Formula & Symmetry & System & Method & Remark & Result \\
\hline
PbCrF$_{6}$ (lead chromium fluoride) & #148 & lattice fixed to that of PbMoF$_{6}$ & LDA+U+SOC & - & density of states within about 0.2 eV of the Fermi level 0.657 states/eV per atom; largest spin moment on one atom 2.122 μB; largest orbital moment on one atom, in size 0.024 μB \\
Hf-Ti-Rh compound Hf$_{2}$TiRh & #123 & lattice fixed to that of Hf$_{2}$ZrRh & rSCAN & - & density of states within about 0.2 eV of the Fermi level 1.159 states/eV per atom \\
Ba-Sr-Pd compound Ba$_{2}$Sr$_{3}$Pd & #71 & (001)-plane biaxial strain: -2.4% & r2SCAN+SOC & - & density of states within about 0.2 eV of the Fermi level 0.854 states/eV per atom; energy relative to the unstrained cell 5.748 meV/atom; mean in-plane stress, positive in tension -0.782 GPa \\
Ti-Rh-Pd-Ga compound Ti$_{2}$RhPdGa$_{2}$ & #187 & - & SCAN & - & density of states within about 0.2 eV of the Fermi level 0.495 states/eV per atom \\
W3MoRu2 & Cmmm & - & optB88-vdW & - & density of states within about 0.2 eV of the Fermi level 0.822 states/eV per atom \\
moncheite (PtTe$_{2}$) & - & under uniaxial strain of -0.5% in the [11$\bar{2}$0] direction & optB86b-vdW & - & density of states within about 0.2 eV of the Fermi level 0.431 states/eV per atom; mean Fermi velocity 5.660 10⁵ m/s; energy relative to the unstrained cell 0.240 meV/atom; uniaxial stress, positive in tension -0.520 GPa \\
In$_{2}$Au$_{4}$SbBi & #69 & - & HISS & doubtful: it relaxed to a cell whose proportions differ from the given one's by over 8% & density of states within about 0.2 eV of the Fermi level 0.304 states/eV per atom \\
Y-Cu-In compound Y$_{2}$CuIn & #123 & - & BLYP & - & density of states within about 0.2 eV of the Fermi level 0.859 states/eV per atom \\
Ag-Y-Zn compound AgYZn$_{4}$ & #191 & - & r2SCAN & - & density of states within about 0.2 eV of the Fermi level 0.464 states/eV per atom; Drude plasma energy (mean over directions) 5.956 eV; Drude plasma energy (in the basal plane) 6.106 eV; Drude plasma energy (along c) 5.641 eV; resistivity times mean free path, ρλ (mean over directions) 10.72 10⁻¹⁶ Ω m²; resistivity times mean free path, ρλ (in the basal plane) 10.46 10⁻¹⁶ Ω m² \\
Sr-Zn-Sn compound SrZnSn$_{3}$ & #107 & - & PBEsol & - & density of states within about 0.2 eV of the Fermi level 0.379 states/eV per atom; Drude plasma energy (mean over directions) 6.092 eV; Drude plasma energy (in the basal plane) 7.234 eV; Drude plasma energy (along c) 2.587 eV; resistivity times mean free path, ρλ (mean over directions) 14.29 10⁻¹⁶ Ω m²; resistivity times mean free path, ρλ (in the basal plane) 10.39 10⁻¹⁶ Ω m² \\
Co-Al-Pb compound Co$_{5}$Al$_{4}$Pb & #123 & - & WC & - & density of states within about 0.2 eV of the Fermi level 0.565 states/eV per atom \\
W-Al compound W$_{4}$Al$_{3}$ & #139 & - & HSE12s & - & density of states within about 0.2 eV of the Fermi level 0.370 states/eV per atom \\